When LaCoIr in Imma, no. 74 is calculated with LDA (remark: doubtful: it includes the strain energy of another functional's geometry), the LaIr2–LaCo2 mixing energy (Fd-3m endmembers as reference) is -56.37 meV atom⁻¹.